First-principles data

GdCuO2 in P63/mmc by SevenNet-l3i5 (machine-learned potential) -> incompressibility 111 GPa
RuRb2F6 in P-3m1, at the lattice parameters of Cs2RuF6 by r2SCAN -> calculated E$_{gap}$ 0.00 eV
monoclinic hafnium vanadium telluride Hf$_{2}$VTe$_{6}$ in No. 12 by SevenNet-0 (machine-learned potential) (remark: doubtful: it includes the strain energy of another functional's geometry) -> formation energy from the elements -0.66 eV per atom
orthorhombic Sc$_{4}$SiPS$_{2}$ in No. 69 by BEEF-vdW -> calculated E$_{gap}$ 0.00 eV
orthorhombic scandium selenide Sc$_{2}$Se$_{3}$ in No. 70, -1.5% uniaxial strain along [001] by PBEsol (remark: doubtful: the gap is so narrow that the bands may be inverted) -> direction-averaged hole mass m$_{h}$ (harmonic mean) 0.271 m0
orthorhombic PdSiS in No. 29 by BEEF-vdW -> formation energy from the elements -0.46 eV per atom
monoclinic Lu$_{2}$C$_{2}$N$_{4}$O in No. 15, -1.5% biaxial strain in the (001) plane by PET-OMAD-S (machine-learned potential) -> strain energy 2.803 meV/atom, average of the two in-plane principal stresses (tension taken as positive) -2.744 GPa
chalcopyrite AgGaS2 in I-42d, -1.6% biaxial strain in the (100) plane by r2SCAN -> average electron effective mass 0.18 m0